Computed values

[transition-state theory on optB88-vdW//r2SCAN+rVV10 (no better than guessing on published processes)] clean Ru(0001) vs. amorphous Ta₂O₅ with 4.7 OH/nm², initial uptake of bis(ethylcyclopentadienyl)ruthenium after the inhibitor bis(dimethylamino)dimethylsilane (100 Pa; a layer with a one-molecule gap in each cell wherever it stays), precursor pressure of 10 Pa (remark: r2SCAN+rVV10 missed its lab check on sticking probabilities; first steps on ideal surfaces, not a film's selectivity; one patch of a glass that a learned potential made; the slab has a lower form; this approach missed its lab check on selectivity; uptake on Ru(0001) may be too high): log10 of the uptake rate on Ru(0001) over that on Ta2O5 (150 °C) = 21.2, log10 of the uptake rate on Ru(0001) over that on Ta2O5 (250 °C) = 17.1